{"compound": "AlInN2", "space_group": "P3m1", "system": "tin incorporated on the aluminum sublattice, +1.6% biaxial strain in the (0001) plane (indexed on the ordered cell), 1 in 9", "method": "GGA-PBEsol", "substitution energy [eV]": 3.13}
{"compound": "Al2RhIrRu2Ti2", "space_group": "I4mm", "system": "nickel incorporated on the iridium sublattice, 1 of 4 replaced", "method": "PET-OMat-S (machine-learned potential)", "substitution energy [eV]": 0.98}
{"compound": "SiGe", "space_group": "Cm", "system": "Ga substituting for Si (site 2 of 4), 1 in 16", "method": "AM05", "remark": "doubtful: it includes the strain energy of another functional's geometry", "substitution energy [eV]": 0.32}
{"compound": "Al2CaGe2", "space_group": "P-3m1", "system": "gallium incorporated on the aluminum sublattice, 1 of 12 replaced", "method": "DFT-LDA", "remark": "doubtful: it includes the strain energy of another functional's geometry", "substitution energy [eV]": 0.26}
{"compound": "Si3As4", "space_group": "P-43m", "system": "S substituting for As, 1 in 16", "method": "DFT-LDA", "substitution energy [eV]": -0.23}
{"compound": "GaAlN2", "space_group": "P3m1", "system": "Si substituting for Ga, 1 in 9", "method": "DFT-LDA", "substitution energy [eV]": 0.69}
{"compound": "A15 AlMo3", "system": "silver incorporated on the aluminum sublattice, 1 of 8 replaced", "method": "MS2", "remark": "doubtful: it includes the strain energy of another functional's geometry", "substitution energy [eV]": 2.46}
{"compound": "molybdenum mononitride", "space_group": "P6_3/mmc", "system": "niobium incorporated on the molybdenum sublattice (site 2 of 2), 1 of 16 replaced", "method": "SevenNet-0 (machine-learned potential)", "substitution energy [eV]": -0.86}
{"compound": "In3Ga2AlAs6", "space_group": "P3m1", "system": "Ge substituting for As (site 6 of 6), 1 in 18", "method": "PET-OMAD-S (machine-learned potential)", "substitution energy [eV]": 1.24}
{"compound": "α-Si3N4", "space_group": "P31c", "system": "C substituting for N (site 1 of 4), 1 in 16", "method": "GGA-PBEsol", "substitution energy [eV]": 3.89}
{"compound": "CaF2-type platinum dialuminide", "system": "silicon incorporated on the aluminum sublattice, 1 of 16 replaced", "method": "PET-MAD-S 1.6 (machine-learned potential)", "substitution energy [eV]": 0.42}
{"compound": "GaAs", "space_group": "P3m1", "system": "Si substituting for Ga, 1 in 18", "method": "SevenNet-0 (machine-learned potential)", "substitution energy [eV]": 0.60}
{"compound": "beta-gallium oxide", "system": "fluorine incorporated on the oxygen sublattice (site 1 of 3), 1 of 18 replaced", "method": "SevenNet-0 (machine-learned potential)", "substitution energy [eV]": 0.47}
{"compound": "HfZrTi2N4", "space_group": "P-1", "system": "Bi substituting for Ti, 1 in 8", "method": "GGA-PBEsol", "substitution energy [eV]": 8.17}
{"compound": "GaAl2InO6", "space_group": "R3", "system": "tin incorporated on the indium sublattice, 1 of 4 replaced", "method": "GGA-PBE", "substitution energy [eV]": 1.53}
{"compound": "wurtzite boron nitride", "system": "carbon incorporated on the nitrogen sublattice, 1 of 18 replaced", "method": "MACE-MPA-0 (machine-learned potential)", "substitution energy [eV]": 2.92}
{"compound": "nickel diselenide", "space_group": "Pa-3", "system": "boron incorporated on the selenium sublattice, 1 of 16 replaced", "method": "PET-OMAD-S (machine-learned potential)", "substitution energy [eV]": 2.04}
{"compound": "BiNaTe2", "space_group": "R-3m", "system": "lead incorporated on the bismuth sublattice, 1 of 7 replaced", "method": "DFT-LDA", "remark": "doubtful: it includes the strain energy of another functional's geometry", "substitution energy [eV]": 0.44}
{"compound": "omega-tungsten diboride", "system": "oxygen incorporated on the boron sublattice (site 3 of 3), 1 of 32 replaced", "method": "r2SCAN meta-GGA", "substitution energy [eV]": 4.21}
{"compound": "potassium tetrafluoroaluminate", "space_group": "I-4m2", "system": "cesium incorporated on the potassium sublattice, 1 of 8 replaced", "method": "GGA-PBE", "substitution energy [eV]": -0.01}
{"compound": "2H-silicon carbide", "space_group": "P6_3mc", "system": "phosphorus incorporated on the silicon sublattice, (0001)-oriented, in-plane biaxial strain of -0.75%, 1 of 18 sites doped", "method": "optB88-vdW", "remark": "doubtful: it includes the strain energy of another functional's geometry", "substitution energy [eV]": 2.61}
{"compound": "Pt4MoNbSi6", "space_group": "Pm", "system": "cobalt incorporated on the platinum sublattice (site 3 of 4), 1 of 8 replaced", "method": "PET-OMat-S (machine-learned potential)", "substitution energy [eV]": 0.85}
{"compound": "GeSi2C2Sn", "space_group": "P3m1", "system": "indium incorporated on the silicon sublattice (site 2 of 4), 1 of 12 replaced", "method": "optB88-vdW", "remark": "doubtful: it includes the strain energy of another functional's geometry", "substitution energy [eV]": 1.60}
{"compound": "ZnCdTe2", "space_group": "P3m1", "system": "bismuth incorporated on the cadmium sublattice (site 1 of 3), 1 of 9 replaced", "method": "DFT-LDA", "remark": "doubtful: it includes the strain energy of another functional's geometry", "substitution energy [eV]": 2.05}
{"compound": "NiCoB2", "space_group": "C2/m", "system": "manganese incorporated on the nickel sublattice, 1 of 6 replaced", "method": "GGA-PBEsol", "substitution energy [eV]": -0.60}
{"compound": "TiTaC2", "space_group": "R-3m", "system": "N substituting for C, 1 in 14", "method": "MACE-MPA-0 (machine-learned potential)", "substitution energy [eV]": -1.31}
{"compound": "Ga5AlN6", "space_group": "P3m1", "system": "Pb substituting for Ga (site 5 of 5), 1 in 20", "method": "DFT-LDA", "remark": "doubtful: it includes the strain energy of another functional's geometry", "substitution energy [eV]": 4.53}
{"compound": "HfCo2Si2", "space_group": "I4/mmm", "system": "germanium incorporated on the silicon sublattice, 1 of 10 replaced", "method": "PET-OMat-S (machine-learned potential)", "substitution energy [eV]": 0.88}
{"compound": "strontium hexaboride", "space_group": "Pm-3m", "system": "lanthanum incorporated on the strontium sublattice, 1 of 8 replaced", "method": "PET-MAD-S 1.6 (machine-learned potential)", "substitution energy [eV]": -0.77}
{"compound": "lautite (CuAsS)", "system": "selenium incorporated on the sulfur sublattice, 1 of 8 replaced", "method": "r2SCAN meta-GGA", "substitution energy [eV]": 0.26}
{"compound": "Ge3N4", "space_group": "I-43d", "system": "Sb substituting for Ge, 1 in 12", "method": "PET-OMat-S (machine-learned potential)", "substitution energy [eV]": 2.65}
{"compound": "diamond (carbon)", "system": "silicon on a lattice site, 1 of 32 replaced", "method": "rSCAN", "remark": "doubtful: it includes the strain energy of another functional's geometry", "substitution energy [eV]": 3.95}